With SOGGA, we obtain for zirconium replacing palladium (Zr_Pd) in L12 Pd₃Sn (1 in 24) (remark: doubtful: it includes the strain energy of another functional's geometry) a substitution energy of -0.48 eV.
With DFT-LDA, we obtain for Ni substituting for Ge (site 1 of 2) in Ge [P43212] (1 in 48) (remark: doubtful: it includes the strain energy of another functional's geometry) a substitution energy of 1.35 eV.
Calculations on aluminum replacing zinc (Al_Zn) in Ca₃Ni₂Zn₂Sb₄ [P-3m1] (1 in 6) with r²SCAN yield a substitution energy of -0.20 eV.
Calculations on iron replacing ruthenium (Fe_Ru) in WRuNi₂ [I-4m2] (1 in 8) with SevenNet-0 (machine-learned potential) yield a substitution energy of 0.04 eV.
With PET-OMAD-S+D3(BJ) (machine-learned potential), we obtain for bismuth replacing selenium (Bi_Se) (next to 2 Pt and 1 Sn) in SnPtSe₄ [C2/m] (1 in 24) a substitution energy of 0.66 eV.
Calculations on antimony replacing selenium (Sb_Se) (site 7 of 7) in ordered Sn₀.₇₅Ge₀.₂₅S₀.₂₅Se₁.₇₅ [P3m1] (1 in 28) with r²SCAN+D3(BJ) (remark: doubtful) yield a substitution energy of 2.05 eV.
Calculations on Si substituting for Ge in MgGeAs2 [I-42d] (1 in 8) with r²SCAN yield a substitution energy of -0.23 eV.
With GGA-PBEsol, we obtain for La substituting for Ba in BaPbSn2O6 [Pmm2] (1 in 4) a substitution energy of -1.09 eV.